Computed values

We ran r²SCAN+rVV10 on Sr₂MgAs₂ (#72) and found that its r2SCAN Boltzmann-transport lattice thermal conductivity κl along the best-conducting direction at 300 K is 3.28 W/m·K.
When chalcopyrite silver gallium disulfide is calculated with r²SCAN, the r2SCAN Boltzmann-transport lattice thermal conductivity κl along the best-conducting direction at 300 K is 1.09 W/m·K.
We ran r²SCAN on ordered Ge₀.₅Si₀.₅O₂ (#82) and found that its r2SCAN Boltzmann-transport lattice thermal conductivity κl along the best-conducting direction at 300 K is 14.44 W/m·K.
When SrCa2P2 (P-3m1) is calculated with r²SCAN, the r2SCAN Boltzmann-transport lattice thermal conductivity κl along the best-conducting direction at 300 K is 4.50 W/m·K.
We ran r²SCAN on CuCdAlTe3 (C2221) (temperature: 300) and found that its r2SCAN Boltzmann-transport lattice thermal conductivity κl along the best-conducting direction at 300 K is 5.00 W/m·K, its κL (avg., isotopically pure, 300 K, r2SCAN-BTE) is 4.51 W/m·K, its proportion of heat-carrying phonon scattering due to four-phonon interactions in an r2SCAN BTE calculation at 300 K is 16.1 %, its r2SCAN BTE mean free path Λ50 at 50% thermal conductivity accumulation at 300 K is 128.2 nm, its lattice thermal conductivity κa at 300 K from r2SCAN BTE calculations is 3.54 W/m·K and its κ_lat,b (300 K, BTE, r2SCAN) is 4.80 W/m·K.
When Zn₃TeSe₂ (#9) is calculated with r²SCAN, the r2SCAN Boltzmann-transport lattice thermal conductivity κl along the best-conducting direction at 300 K is 11.44 W/m·K.
We ran r²SCAN on Mg2SeS (P-4m2) and found that its r2SCAN Boltzmann-transport lattice thermal conductivity κl along the best-conducting direction at 300 K is 22.08 W/m·K and its relative increase in r²SCAN κ_lat at T = 300 K on removing phonon-isotope scattering is 7.1 %.
We ran r²SCAN on TiSn9O20 (C2/m) and found that its r2SCAN Boltzmann-transport lattice thermal conductivity κl along the best-conducting direction at 300 K is 28.09 W/m·K.